Calculated properties

Au2Cu2InAl [P-6m2], on the lattice of Co2Cu2InAl by DFT-PBEsol => density of states at the Fermi level 0.168 states/eV per atom
PtTaS$_{4}$ [P2/m] by DFT (LDA) => density of states at the Fermi level 0.631 states/eV per atom
NbTiGe$_{2}$ [Amm2], (100) biaxial strain, ε = +0.75% by DFT-PBEsol => density of states at the Fermi level 0.503 states/eV per atom, mean Fermi velocity 5.215 10⁵ m/s, energy relative to the unstrained cell 1.268 meV/atom, mean in-plane stress, positive in tension 1.587 GPa
VWGeSi$_{3}$ [P4mm] by DFT-PBEsol => density of states at the Fermi level 0.326 states/eV per atom